{"formula": "amorphous GaZnO_x (Ga/Zn = 1/1)", "case": "O atom (bonded to 1 Ga and 2 Zn; to 1 Ga and 3 Zn without the defect; 3.38 Å from the defect) at an O vacancy holding two H (charge +2; as one H on metal and a hydroxyl; the missing O was bonded to 2 Ga and 1 Zn; nearest metals Ga at 1.7 Å, Ga at 1.9 Å, Zn at 2.3 Å, Zn at 2.7 Å and Ga at 3.4 Å)", "xc": "r2SCAN", "remark": "not checked against measurements; a learned potential made the glass; without the cell's charged background, about 0.2 eV higher per unit of positive charge; with the core hole its sign may differ", "initial-state contribution to the O 1s binding energy shift from the average over O atoms in the defect-free film [eV]": -0.15, "O 1s binding energy shift without final-state effects, relative to the same atom in the absence of the defect [eV]": -0.24}
{"formula": "amorphous InGaZnO4 (a-InGaZnO4)", "case": "O atom (bonded to 1 In and 2 Ga; to 2 In and 2 Ga without the defect; 3.36 Å from the defect) at an O vacancy holding one H (charge -1; as H on metal; the missing O was bonded to 3 In and 1 Zn; nearest metals In at 1.7 Å, Zn at 1.7 Å, In at 2.1 Å, In at 2.5 Å and Ga at 3.6 Å)", "xc": "r2SCAN", "remark": "not checked against measurements; a learned potential made the glass; it may ionize in a larger cell; metals trap two of the electrons, and in HSE06 such forms are almost never as stable as charge +1; without the cell's charged background, about 0.2 eV higher per unit of positive charge; with the core hole its sign may differ", "initial-state contribution to the O 1s binding energy shift from the average over O atoms in the defect-free film [eV]": -0.01, "O 1s binding energy shift without final-state effects, relative to the same atom in the absence of the defect [eV]": -0.15}
{"formula": "amorphous InZnO_x (In/Zn = 1/2)", "case": "O atom (bonded to 2 In and 2 Zn; 3.48 Å from the defect) at an O vacancy (charge +2; the missing O was bonded to 1 In and 3 Zn; nearest metals Zn at 2.5 Å, In at 2.8 Å, Zn at 2.9 Å, Zn at 3.0 Å and Zn at 3.1 Å)", "xc": "r2SCAN", "remark": "not checked against measurements; a learned potential made the glass; without the cell's charged background, about 0.2 eV higher per unit of positive charge; with the core hole its sign may differ", "initial-state contribution to the O 1s binding energy shift from the average over O atoms in the defect-free film [eV]": 0.34, "O 1s binding energy shift without final-state effects, relative to the same atom in the absence of the defect [eV]": 0.23}
{"formula": "amorphous 10:1:1 indium-gallium-zinc oxide", "case": "O atom (bonded to 3 In; 3.15 Å from the defect) at an O vacancy (charge +2; the missing O was bonded to 3 In and 1 Ga; nearest metals Ga at 2.0 Å, In at 2.3 Å, In at 2.4 Å, In at 2.9 Å and In at 3.5 Å)", "xc": "r2SCAN", "remark": "not checked against measurements; a learned potential made the glass; includes a lasting rearrangement of the glass; without the cell's charged background, about 0.2 eV higher per unit of positive charge; with the core hole its sign may differ", "initial-state contribution to the O 1s binding energy shift from the average over O atoms in the defect-free film [eV]": -0.07, "O 1s binding energy shift without final-state effects, relative to the same atom in the absence of the defect [eV]": -0.15}
{"formula": "amorphous 1:2:1 indium-gallium-zinc oxide", "case": "O atom (bonded to 1 In and 2 Ga; 2.57 Å from the defect) at interstitial H (charge -1; as H on metal; nearest metals Zn at 1.6 Å, Ga at 1.9 Å, Ga at 3.0 Å, Ga at 3.1 Å and Ga at 3.2 Å)", "xc": "r2SCAN", "remark": "not checked against measurements; a learned potential made the glass; usually not the lowest form at this charge; without the cell's charged background, about 0.2 eV higher per unit of positive charge; with the core hole its sign may differ", "initial-state contribution to the O 1s binding energy shift from the average over O atoms in the defect-free film [eV]": -0.04, "O 1s binding energy shift without final-state effects, relative to the same atom in the absence of the defect [eV]": -0.25}
{"formula": "amorphous InGaO_x (In/Ga = 1/5)", "case": "O atom (bonded to 3 Ga; 2.81 Å from the defect) at interstitial H (charge -1; as a hydroxyl; nearest metals Ga at 2.2 Å, Ga at 2.4 Å, In at 2.7 Å, In at 3.0 Å and Ga at 3.2 Å)", "xc": "r2SCAN", "remark": "not checked against measurements; a learned potential made the glass; metals trap two of the electrons, and in HSE06 such forms are almost never as stable as charge +1; includes a lasting rearrangement of the glass; without the cell's charged background, about 0.2 eV higher per unit of positive charge; with the core hole its sign may differ", "initial-state contribution to the O 1s binding energy shift from the average over O atoms in the defect-free film [eV]": 0.10, "O 1s binding energy shift without final-state effects, relative to the same atom in the absence of the defect [eV]": 0.03}
{"formula": "amorphous 5:1:6 indium-gallium-zinc oxide", "case": "O atom (bonded to 1 In, 1 Ga and 2 Zn; 3.44 Å from the defect) at interstitial H (charge +1; as a hydroxyl; nearest metals In at 2.6 Å, Zn at 2.7 Å, In at 2.8 Å, In at 2.8 Å and Ga at 2.9 Å)", "xc": "r2SCAN", "remark": "not checked against measurements; a learned potential made the glass; without the cell's charged background, about 0.2 eV higher per unit of positive charge; with the core hole its sign may differ", "initial-state contribution to the O 1s binding energy shift from the average over O atoms in the defect-free film [eV]": 0.53, "O 1s binding energy shift without final-state effects, relative to the same atom in the absence of the defect [eV]": 0.38}
{"formula": "amorphous InGaO_x (In/Ga = 1/2)", "case": "O atom (bonded to 3 Ga; 3.04 Å from the defect) at an O vacancy (charge 0; the missing O was bonded to 1 In and 2 Ga; nearest metals Ga at 1.5 Å, In at 1.9 Å, Ga at 2.4 Å, In at 3.2 Å and Ga at 3.6 Å)", "xc": "r2SCAN", "remark": "not checked against measurements; a learned potential made the glass; with the core hole its sign may differ", "initial-state contribution to the O 1s binding energy shift from the average over O atoms in the defect-free film [eV]": -0.28, "O 1s binding energy shift without final-state effects, relative to the same atom in the absence of the defect [eV]": -0.13}
{"formula": "amorphous GaZnO_x (Ga/Zn = 2/1)", "case": "O atom (bonded to 3 Ga; 3.93 Å from the defect) at an O vacancy (charge +2; the missing O was bonded to 2 Ga and 1 Zn; nearest metals Zn at 1.9 Å, Ga at 1.9 Å, Ga at 3.0 Å, Zn at 3.3 Å and Ga at 3.5 Å)", "xc": "r2SCAN", "remark": "not checked against measurements; a learned potential made the glass; without the cell's charged background, about 0.2 eV higher per unit of positive charge; with the core hole its sign may differ", "initial-state contribution to the O 1s binding energy shift from the average over O atoms in the defect-free film [eV]": 0.17, "O 1s binding energy shift without final-state effects, relative to the same atom in the absence of the defect [eV]": 0.09}
{"formula": "amorphous In-Ga oxide (In:Ga = 2:1)", "case": "O atom (bonded to 2 In and 1 Ga; to 3 In and 1 Ga without the defect; 2.74 Å from the defect) at interstitial H (charge -1; as H on metal; nearest metals In at 1.8 Å, In at 1.9 Å, In at 2.9 Å, In at 3.0 Å and Ga at 3.7 Å)", "xc": "r2SCAN", "remark": "not checked against measurements; a learned potential made the glass; usually not the lowest form at this charge; without the cell's charged background, about 0.2 eV higher per unit of positive charge; with the core hole its sign may differ", "initial-state contribution to the O 1s binding energy shift from the average over O atoms in the defect-free film [eV]": -0.49, "O 1s binding energy shift without final-state effects, relative to the same atom in the absence of the defect [eV]": -0.74}
{"formula": "amorphous 2:3:1 indium-gallium-zinc oxide", "case": "O atom (bonded to 2 In and 2 Ga; to 2 In and 1 Ga without the defect; 3.69 Å from the defect) at interstitial H (charge -1; as a hydroxyl; nearest metals Ga at 2.4 Å, Ga at 2.5 Å, In at 2.6 Å, Ga at 2.8 Å and In at 3.2 Å)", "xc": "r2SCAN", "remark": "not checked against measurements; a learned potential made the glass; the structure isn't a minimum in HSE06; metals trap two of the electrons, and in HSE06 such forms are almost never as stable as charge +1; without the cell's charged background, about 0.2 eV higher per unit of positive charge; with the core hole its sign may differ", "initial-state contribution to the O 1s binding energy shift from the average over O atoms in the defect-free film [eV]": 0.42, "O 1s binding energy shift without final-state effects, relative to the same atom in the absence of the defect [eV]": 0.83}
{"formula": "amorphous InZnO_x (In/Zn = 1/1)", "case": "O atom (bonded to 3 In and 1 Zn; 3.26 Å from the defect) at an O vacancy holding one H (charge -1; as H on metal; the missing O was bonded to 1 In and 2 Zn; nearest metals Zn at 1.8 Å, In at 2.4 Å, Zn at 2.4 Å, In at 3.4 Å and Zn at 3.7 Å)", "xc": "r2SCAN", "remark": "not checked against measurements; a learned potential made the glass; it may ionize in a larger cell; metals trap two of the electrons, and in HSE06 such forms are almost never as stable as charge +1; without the cell's charged background, about 0.2 eV higher per unit of positive charge; with the core hole its sign may differ", "initial-state contribution to the O 1s binding energy shift from the average over O atoms in the defect-free film [eV]": 0.37, "O 1s binding energy shift without final-state effects, relative to the same atom in the absence of the defect [eV]": 0.03}
{"formula": "amorphous InGaO_x (In/Ga = 3/1)", "case": "O atom (bonded to 4 In; 2.83 Å from the defect) at an O vacancy (charge 0; the missing O was bonded to 2 In and 2 Ga; nearest metals Ga at 1.5 Å, Ga at 1.7 Å, In at 2.5 Å, In at 2.7 Å and In at 3.6 Å)", "xc": "r2SCAN", "remark": "not checked against measurements; a learned potential made the glass; with the core hole its sign may differ", "initial-state contribution to the O 1s binding energy shift from the average over O atoms in the defect-free film [eV]": 0.03, "O 1s binding energy shift without final-state effects, relative to the same atom in the absence of the defect [eV]": -0.04}
{"formula": "amorphous InZnO_x (In/Zn = 2/1)", "case": "O atom (bonded to 3 In and 1 Zn; 1.74 Å from the defect) at interstitial H (charge -1; as a hydroxyl; nearest metals In at 2.4 Å, In at 2.5 Å, In at 2.6 Å, Zn at 2.6 Å and In at 2.9 Å)", "xc": "r2SCAN", "remark": "not checked against measurements; a learned potential made the glass; the structure isn't a minimum in HSE06; it may ionize in a larger cell; metals trap two of the electrons, and in HSE06 such forms are almost never as stable as charge +1; includes a lasting rearrangement of the glass; without the cell's charged background, about 0.2 eV higher per unit of positive charge; with the core hole its sign may differ", "initial-state contribution to the O 1s binding energy shift from the average over O atoms in the defect-free film [eV]": 0.07, "O 1s binding energy shift without final-state effects, relative to the same atom in the absence of the defect [eV]": 0.24}
{"formula": "amorphous InZnO_x (In/Zn = 1/3)", "case": "O atom (bonded to 1 In and 3 Zn; 3.40 Å from the defect) at an O vacancy with one H 3.9 Å away (charge -1; as H on metal; the missing O was bonded to 1 In and 3 Zn; the metals nearest to the vacant site are Zn at 1.5 Å, Zn at 1.7 Å, Zn at 1.8 Å, Zn at 2.6 Å and Zn at 2.9 Å)", "xc": "r2SCAN", "remark": "not checked against measurements; a learned potential made the glass; metals trap two of the electrons, and in HSE06 such forms are almost never as stable as charge +1; without the cell's charged background, about 0.2 eV higher per unit of positive charge; with the core hole its sign may differ", "initial-state contribution to the O 1s binding energy shift from the average over O atoms in the defect-free film [eV]": -0.33, "O 1s binding energy shift without final-state effects, relative to the same atom in the absence of the defect [eV]": -0.16}
{"formula": "amorphous In-Ga-Zn oxide (In:Ga:Zn = 1:1:4)", "case": "O atom (bonded to 4 Zn; 2.82 Å from the defect) at an O vacancy (charge 0; the missing O was bonded to 1 In, 1 Ga and 2 Zn; nearest metals Ga at 1.6 Å, Zn at 1.7 Å, In at 2.1 Å, Zn at 2.6 Å and Ga at 3.3 Å)", "xc": "r2SCAN", "remark": "not checked against measurements; a learned potential made the glass; with the core hole its sign may differ", "initial-state contribution to the O 1s binding energy shift from the average over O atoms in the defect-free film [eV]": 0.05, "O 1s binding energy shift without final-state effects, relative to the same atom in the absence of the defect [eV]": 0.10}
{"formula": "amorphous In-Ga-Zn oxide (In:Ga:Zn = 4:1:1)", "case": "O atom (bonded to 3 In and 1 Ga; 3.70 Å from the defect) at an O vacancy holding one H (charge -1; as H on metal; the missing O was bonded to 3 In and 1 Zn; nearest metals In at 1.9 Å, Zn at 2.2 Å, In at 2.3 Å, In at 2.5 Å and Ga at 3.2 Å)", "xc": "r2SCAN", "remark": "not checked against measurements; a learned potential made the glass; it may ionize in a larger cell; metals trap two of the electrons, and in HSE06 such forms are almost never as stable as charge +1; without the cell's charged background, about 0.2 eV higher per unit of positive charge; with the core hole its sign may differ", "initial-state contribution to the O 1s binding energy shift from the average over O atoms in the defect-free film [eV]": 0.20, "O 1s binding energy shift without final-state effects, relative to the same atom in the absence of the defect [eV]": -0.22}
{"formula": "amorphous Ga-Zn oxide (Ga:Zn = 1:2)", "case": "O atom (bonded to 1 Ga and 2 Zn; 3.19 Å from the defect) at an O vacancy with one H 2.6 Å away (charge -1; as H on metal; the missing O was bonded to 4 Zn; the metals nearest to the vacant site are Zn at 1.5 Å, Zn at 1.6 Å, Zn at 1.8 Å, Zn at 2.1 Å and Zn at 3.5 Å)", "xc": "r2SCAN", "remark": "not checked against measurements; a learned potential made the glass; metals trap two of the electrons, and in HSE06 such forms are almost never as stable as charge +1; without the cell's charged background, about 0.2 eV higher per unit of positive charge; with the core hole its sign may differ", "initial-state contribution to the O 1s binding energy shift from the average over O atoms in the defect-free film [eV]": 0.01, "O 1s binding energy shift without final-state effects, relative to the same atom in the absence of the defect [eV]": -0.08}
{"formula": "amorphous In-Zn oxide (In:Zn = 5:1)", "case": "O atom (bonded to 4 In; 3.88 Å from the defect) at interstitial H (charge -1; as a hydroxyl; nearest metals Zn at 2.5 Å, Zn at 2.6 Å, In at 2.7 Å, In at 2.7 Å and In at 2.8 Å)", "xc": "r2SCAN", "remark": "not checked against measurements; a learned potential made the glass; it may ionize in a larger cell; metals trap two of the electrons, and in HSE06 such forms are almost never as stable as charge +1; without the cell's charged background, about 0.2 eV higher per unit of positive charge; with the core hole its sign may differ", "initial-state contribution to the O 1s binding energy shift from the average over O atoms in the defect-free film [eV]": 0.23, "O 1s binding energy shift without final-state effects, relative to the same atom in the absence of the defect [eV]": 0.20}
{"formula": "amorphous 1:1:2 indium-gallium-zinc oxide", "case": "O atom (bonded to 1 In, 1 Ga and 1 Zn; 2.91 Å from the defect) at interstitial H (charge -1; as H on metal; nearest metals Zn at 1.7 Å, In at 2.0 Å, In at 2.8 Å, Zn at 3.1 Å and Ga at 3.4 Å)", "xc": "r2SCAN", "remark": "not checked against measurements; a learned potential made the glass; usually not the lowest form at this charge; without the cell's charged background, about 0.2 eV higher per unit of positive charge; with the core hole its sign may differ", "initial-state contribution to the O 1s binding energy shift from the average over O atoms in the defect-free film [eV]": -0.23, "O 1s binding energy shift without final-state effects, relative to the same atom in the absence of the defect [eV]": -0.06}
{"formula": "amorphous 5:1:3 indium-gallium-zinc oxide", "case": "O atom (bonded to 2 In and 2 Zn; 2.66 Å from the defect) at interstitial H (charge -1; as H on metal; nearest metals Zn at 1.7 Å, Zn at 1.9 Å, In at 2.3 Å, Ga at 2.4 Å and Zn at 3.1 Å)", "xc": "r2SCAN", "remark": "not checked against measurements; a learned potential made the glass; usually not the lowest form at this charge; without the cell's charged background, about 0.2 eV higher per unit of positive charge; with the core hole its sign may differ", "initial-state contribution to the O 1s binding energy shift from the average over O atoms in the defect-free film [eV]": 0.10, "O 1s binding energy shift without final-state effects, relative to the same atom in the absence of the defect [eV]": -0.19}
{"formula": "amorphous GaZnO_x (Ga/Zn = 1/5)", "case": "O atom (bonded to 4 Zn; 3.58 Å from the defect) at an O vacancy (charge 0; the missing O was bonded to 5 Zn; nearest metals Zn at 1.9 Å, Zn at 2.0 Å, Zn at 2.1 Å, Zn at 2.4 Å and Zn at 2.6 Å)", "xc": "r2SCAN", "remark": "not checked against measurements; a learned potential made the glass; with the core hole its sign may differ", "initial-state contribution to the O 1s binding energy shift from the average over O atoms in the defect-free film [eV]": -0.13, "O 1s binding energy shift without final-state effects, relative to the same atom in the absence of the defect [eV]": -0.04}
{"formula": "amorphous 1:3:6 indium-gallium-zinc oxide", "case": "O atom (bonded to 2 Ga and 1 Zn; 3.72 Å from the defect) at interstitial H (charge +1; as a hydroxyl; nearest metals Zn at 2.3 Å, Zn at 2.4 Å, Zn at 2.5 Å, Ga at 2.8 Å and Zn at 2.8 Å)", "xc": "r2SCAN", "remark": "not checked against measurements; a learned potential made the glass; without the cell's charged background, about 0.2 eV higher per unit of positive charge; with the core hole its sign may differ", "initial-state contribution to the O 1s binding energy shift from the average over O atoms in the defect-free film [eV]": 0.48, "O 1s binding energy shift without final-state effects, relative to the same atom in the absence of the defect [eV]": 0.03}
{"formula": "amorphous InZnO_x (In/Zn = 1/5)", "case": "O atom (bonded to 4 Zn; 2.82 Å from the defect) at an O vacancy holding two H (charge +2; as one H on metal and a hydroxyl; the missing O was bonded to 4 Zn; nearest metals Zn at 1.7 Å, Zn at 2.0 Å, Zn at 2.2 Å, Zn at 2.6 Å and In at 3.1 Å)", "xc": "r2SCAN", "remark": "not checked against measurements; a learned potential made the glass; includes a lasting rearrangement of the glass; without the cell's charged background, about 0.2 eV higher per unit of positive charge; with the core hole its sign may differ", "initial-state contribution to the O 1s binding energy shift from the average over O atoms in the defect-free film [eV]": 0.24, "O 1s binding energy shift without final-state effects, relative to the same atom in the absence of the defect [eV]": 0.06}
{"formula": "amorphous In-Ga-Zn oxide (In:Ga:Zn = 2:1:2)", "case": "O atom (bonded to 2 Ga and 2 Zn; to 2 Ga and 1 Zn without the defect; 3.16 Å from the defect) at an O vacancy holding one H (charge -1; as H on metal; the missing O was bonded to 2 In and 2 Zn; nearest metals In at 2.0 Å, Zn at 2.0 Å, In at 2.1 Å, Zn at 2.3 Å and Ga at 3.4 Å)", "xc": "r2SCAN", "remark": "not checked against measurements; a learned potential made the glass; it may ionize in a larger cell; metals trap two of the electrons, and in HSE06 such forms are almost never as stable as charge +1; without the cell's charged background, about 0.2 eV higher per unit of positive charge; with the core hole its sign may differ", "initial-state contribution to the O 1s binding energy shift from the average over O atoms in the defect-free film [eV]": 0.02, "O 1s binding energy shift without final-state effects, relative to the same atom in the absence of the defect [eV]": 0.10}
{"formula": "amorphous 1:4:1 indium-gallium-zinc oxide", "case": "O atom (bonded to 3 In; 2.89 Å from the defect) at interstitial H (charge -1; as H on metal; nearest metals Ga at 1.7 Å, Zn at 1.9 Å, Zn at 2.6 Å, Ga at 3.1 Å and Ga at 3.3 Å)", "xc": "r2SCAN", "remark": "not checked against measurements; a learned potential made the glass; usually not the lowest form at this charge; without the cell's charged background, about 0.2 eV higher per unit of positive charge; with the core hole its sign may differ", "initial-state contribution to the O 1s binding energy shift from the average over O atoms in the defect-free film [eV]": -0.71, "O 1s binding energy shift without final-state effects, relative to the same atom in the absence of the defect [eV]": -0.01}
{"formula": "amorphous In2O3 (a-In2O3)", "case": "O atom (bonded to 3 In; 2.93 Å from the defect) at an O vacancy holding one H (charge +1; as H on metal; the missing O was bonded to 3 In; nearest metals In at 2.1 Å, In at 2.2 Å, In at 2.3 Å, In at 3.1 Å and In at 3.2 Å)", "xc": "r2SCAN", "remark": "not checked against measurements; a learned potential made the glass; without the cell's charged background, about 0.2 eV higher per unit of positive charge; with the core hole its sign may differ", "initial-state contribution to the O 1s binding energy shift from the average over O atoms in the defect-free film [eV]": -0.29, "O 1s binding energy shift without final-state effects, relative to the same atom in the absence of the defect [eV]": 0.12}
{"formula": "amorphous In-Ga-Zn oxide (In:Ga:Zn = 2:1:3)", "case": "O atom (bonded to 3 In and 1 Zn; 3.15 Å from the defect) at an O vacancy (charge 0; the missing O was bonded to 2 In and 1 Zn; nearest metals In at 2.0 Å, Zn at 2.3 Å, In at 2.6 Å, Zn at 2.6 Å and In at 3.0 Å)", "xc": "r2SCAN", "remark": "not checked against measurements; a learned potential made the glass; it may ionize in a larger cell; with the core hole its sign may differ", "initial-state contribution to the O 1s binding energy shift from the average over O atoms in the defect-free film [eV]": 0.14, "O 1s binding energy shift without final-state effects, relative to the same atom in the absence of the defect [eV]": 0.00}
{"formula": "amorphous 3:2:1 indium-gallium-zinc oxide", "case": "O atom (of a hydroxyl; neighbours Ga at 1.92 Å (which has 5 O), In at 2.21 Å (6 O); H at 0.968 Å; 0.97 Å from the defect) at interstitial H (charge -1; as a hydroxyl; nearest metals Ga at 2.4 Å, In at 2.8 Å, Zn at 2.9 Å, Zn at 3.0 Å and Ga at 3.6 Å)", "xc": "r2SCAN", "remark": "not checked against measurements; a learned potential made the glass; it may ionize in a larger cell; metals trap two of the electrons, and in HSE06 such forms are almost never as stable as charge +1; includes a lasting rearrangement of the glass; without the cell's charged background, about 0.2 eV higher per unit of positive charge; with the core hole its sign may differ", "initial-state contribution to the O 1s binding energy shift from the average over O atoms in the defect-free film [eV]": 0.86, "O 1s binding energy shift without final-state effects, relative to the same atom in the absence of the defect [eV]": 1.22}
{"formula": "amorphous GaZnO_x (Ga/Zn = 5/1)", "case": "O atom (bonded to 2 Ga and 1 Zn; 2.80 Å from the defect) at interstitial H (charge +1; as a hydroxyl; nearest metals Ga at 2.4 Å, Ga at 2.4 Å, Ga at 2.8 Å, Ga at 3.0 Å and Ga at 3.1 Å)", "xc": "r2SCAN", "remark": "not checked against measurements; a learned potential made the glass; without the cell's charged background, about 0.2 eV higher per unit of positive charge; with the core hole its sign may differ", "initial-state contribution to the O 1s binding energy shift from the average over O atoms in the defect-free film [eV]": -0.04, "O 1s binding energy shift without final-state effects, relative to the same atom in the absence of the defect [eV]": 0.37}
{"formula": "amorphous 3:1:2 indium-gallium-zinc oxide", "case": "O atom (bonded to 3 In and 1 Ga; 3.83 Å from the defect) at an O vacancy holding two H (charge 0; as two H on metals; the missing O was bonded to 1 In and 2 Zn; nearest metals Zn at 2.0 Å, In at 2.0 Å, Zn at 2.3 Å, In at 3.2 Å and Ga at 3.5 Å)", "xc": "r2SCAN", "remark": "not checked against measurements; a learned potential made the glass; with the core hole its sign may differ", "initial-state contribution to the O 1s binding energy shift from the average over O atoms in the defect-free film [eV]": 0.02, "O 1s binding energy shift without final-state effects, relative to the same atom in the absence of the defect [eV]": 0.06}